First-principles data

We ran PBEsol on ScCu3S3 in R-3 and found that its mean atomic volume is 15.7 A^3/atom. When Pb3HfZrRuO9 in P3m1 is calculated with PBEsol, the mean atomic volume is 13.5 A^3/atom.